DFT results

RbCrI3 (P-1)
functional: r2SCAN+rVV10
total magnetic moment per atom: 0.00 Bohr magnetons per atom

Cs2KNiO4 (P21/m)
functional: r2SCAN+rVV10
total magnetic moment per atom: 0.00 Bohr magnetons per atom

Cs2Hg3Se4 (Ibam)
functional: DFT-PBE
total magnetic moment per atom: 0.00 Bohr magnetons per atom

TaPtSi (P-62m)
functional: DFT (r2SCAN)
total magnetic moment per atom: 0.00 Bohr magnetons per atom

CeSnPN (R-3m)
functional: r2SCAN+rVV10
total magnetic moment per atom: 0.00 Bohr magnetons per atom

Li5Mn3F12 (P-1)
functional: r2SCAN+U
total magnetic moment per atom: 0.00 Bohr magnetons per atom

Ba2Ni3Sb4 (C2/c)
functional: DFT-PBE
total magnetic moment per atom: 0.00 Bohr magnetons per atom

Ba2BC2N2(CN) (R3m)
functional: DFT-PBEsol
total magnetic moment per atom: 0.00 Bohr magnetons per atom

LiCo3C (Pm-3m)
functional: DFT (r2SCAN)
total magnetic moment per atom: 0.91 Bohr magnetons per atom

Rh5Sn3 (P63/mcm)
functional: DFT-PBE
total magnetic moment per atom: 0.00 Bohr magnetons per atom

GdZn2 (Imma)
functional: DFT-PBE
total magnetic moment per atom: 2.46 Bohr magnetons per atom

NaMgP (P-43m)
functional: HSEsol
total magnetic moment per atom: 0.00 Bohr magnetons per atom

Hf3CoB2 (Amm2)
functional: DFT (r2SCAN)
total magnetic moment per atom: 0.00 Bohr magnetons per atom

rosiaite (lead metaantimonate)
functional: r2SCANh
total magnetic moment per atom: 0.00 Bohr magnetons per atom

RaNiMn2O6 (C2/m)
functional: DFT (r2SCAN)
remark: the magnetic order is undecided
total magnetic moment per atom: 0.40 Bohr magnetons per atom

CsY5CoI8 (P2/m)
functional: DFT (r2SCAN)
total magnetic moment per atom: 0.00 Bohr magnetons per atom